Simulation summary

formula	system	functional	remark	result
amorphous phase of In-Ga-Zn-O with 1:4:1 cation stoichiometry	O atom (bonded to 2 Ga and 1 Zn; 3.01 Å from the defect) at interstitial H (charge -1; as a hydroxyl; nearest metals Ga at 2.4 Å, Zn at 2.5 Å, Ga at 2.8 Å, In at 2.8 Å and Zn at 3.0 Å)	LAK on r2SCAN geometries	such values missed their lab check; a learned potential made the glass; metals trap two of the electrons, and in HSE06 such forms are almost never as stable as charge +1	nuclear quadrupole coupling constant C_Q of ¹⁷O 4.41 MHz
amorphous In-Ga oxide (In:Ga = 1:5)	O atom (neighbours Ga at 1.83 Å (which has 5 O), Ga at 2.00 Å (5 O), In at 2.08 Å (6 O); 2.41 Å from the defect) at interstitial H (charge -1; as H on metal; nearest metals Ga at 1.5 Å, Ga at 2.7 Å, Ga at 2.8 Å, Ga at 2.9 Å and Ga at 3.1 Å)	HSE06 on r2SCAN geometries	such values missed their lab check; a learned potential made the glass; usually not the lowest form at this charge	nuclear quadrupole coupling constant C_Q of ¹⁷O 6.40 MHz; EFG tensor asymmetry 0.23
amorphous indium-zinc oxide (1:2 In:Zn)	O atom (bonded to 1 In and 3 Zn; 3.50 Å from the defect) at an O vacancy holding two H (charge +2; as one H on metal and a hydroxyl; the missing O was bonded to 1 In and 3 Zn; nearest metals Zn at 1.9 Å, Zn at 2.0 Å, In at 2.2 Å, Zn at 2.2 Å and Zn at 2.8 Å)	DFT-r2SCAN	such values missed their lab check; a learned potential made the glass	nuclear quadrupole coupling constant C_Q of ¹⁷O 1.66 MHz; EFG tensor asymmetry 0.14
amorphous phase of In-Ga-Zn-O with 1:3:2 cation stoichiometry	O atom (bonded to 2 In and 1 Zn; 3.80 Å from the defect) at an O vacancy (charge 0; the missing O was bonded to 2 In and 2 Zn; nearest metals Zn at 1.4 Å, In at 1.8 Å, Zn at 2.3 Å, In at 3.1 Å and Zn at 3.2 Å)	DFT-r2SCAN	such values missed their lab check; a learned potential made the glass	nuclear quadrupole coupling constant C_Q of ¹⁷O 5.17 MHz; EFG tensor asymmetry 0.49